Calculated properties

We ran hybrid DFT (HSE06) on RhCo3Ni2 (11-20) in P3m1 (7.6 Å thick film) (remark: doubtful: the run may have ended in a false, metastable or unconverged electronic or spin state) and found that its density of electronic states g(E) within roughly 0.2 eV on either side of the Fermi level is 0.215 states/eV per atom, its spin polarization near the Fermi level is 23.48 % and its max. atomic spin moment ms is 2.243 Bohr magnetons.

When a Sb dopant on a Sn site (Sb_Sn) in La5AuSn2 in Pbam (1/8 substitution) is calculated with BEEF-vdW, the density of electronic states g(E) within roughly 0.4 eV on either side of the Fermi level is 1.167 states/eV per atom.

We ran DFT (r2SCAN) on Cd substituting for Ga in Y2Zn4GaAl3 in P-4m2 (1 in 4) and found that its unit-cell edge length a is 4.134 Å, its c is 10.74 Å, its average distance from the dopant site to its 4 nearest neighbors is 2.623 Å and its relative variation of the volume per atom is 0.991 %.

When CuAl2-type Ta2Ni (100) (12.3 Å thick film) is calculated with mBEEF, the density of electronic states g(E) within roughly 0.2 eV on either side of the Fermi level is 1.037 states/eV per atom.

When a neutral interstitial H atom (H_i) in ScGe2TaO8 in I-4m2 (24-atom supercell) is calculated with HLE17, the M_tot per cell is 1 Bohr magnetons.

We ran PET-MAD-S 1.6 (machine-learned potential) on Li3AgHg2Si2Se8 in P1 and found that its G_Hill is 13.86 GPa, its Young's modulus (Voigt–Reuss–Hill average) is 37.03 GPa, its maximum zone-centre phonon frequency ω_max of the modelled cell is 427.1 cm-1, its ΔE_mix vs. Pmn21 Li2HgSiSe4 and Pmn21 Ag2HgSiSe4 is 1.275 meV atom⁻¹, its Poisson's ratio (Voigt–Reuss–Hill average) is 0.336 and its longitudinal wave speed cL in a polycrystal is 3.307 km s⁻¹.

When Cl substituting for F (site 3 of 3) in SrCrF5 in C2/c (1 in 20) is calculated with DFT (PBEsol), the M_tot per cell is 12 Bohr magnetons and the max. atomic spin moment ms is 2.467 Bohr magnetons.

When ScPdIn2 in C2/m is calculated with DFT (PBEsol) (remark: doubtful: it relaxed to a cell whose proportions differ from the given one's by over 8%), the calculated bandgap is 0.0 eV.

We ran DFT (PBEsol) on Fe substituting for Mn in MnCo2 in Fd-3m (1 in 8) and found that its density of electronic states g(E) within roughly 0.4 eV on either side of the Fermi level is 1.123 states/eV per atom, its spin polarization near the Fermi level is -40.93 %, its M_tot per cell is 52.19 Bohr magnetons and its max. atomic spin moment ms is 3.367 Bohr magnetons.

We ran hybrid DFT (HSE06) on the (100) surface of Mg2Ir2Si in P4/mbm (9.1 Å film) and found that its calculated bandgap is 0.0 eV.

When Hf4Ir3RhAs4 in P-43m is calculated with DFT (r2SCAN), the average volume per atom is 19 Å³/atom.

When a Sb dopant on a Se site (Sb_Se) (site 1 of 2) in Li2BaSiSSe3 in Cm (1/12 substitution) is calculated with DFT (PBEsol), the substitutional energy is 2.9 eV.

When TaMo3Ge4Si4 in Pm is calculated with TM, the density of electronic states g(E) within roughly 0.4 eV on either side of the Fermi level is 0.215 states/eV per atom.

When a P dopant on an O site (P_O) (site 6 of 7) in Zn2SeMoO7 in P21 (1/28 substitution) is calculated with hybrid DFT (HSE06), the unit-cell edge length a is 5.181 Å, the lattice parameter b is 8.798 Å, the c is 7.481 Å, the avg. dopant–NN distance is 2.333 Å and the relative variation of the volume per atom is 6.868 %.

We ran DFT (PBEsol) on the (110) surface of Co2Ni in I4/mmm (5.2 Å film) and found that its density of electronic states g(E) within roughly 0.2 eV on either side of the Fermi level is 1.486 states/eV per atom, its spin polarization near the Fermi level is -80.59 % and its max. atomic spin moment ms is 1.942 Bohr magnetons.

When V2Pd (100) in P4/nmm (7.4 Å thick film) is calculated with DFT (PBEsol), the γ_surf is 2.7 J/m².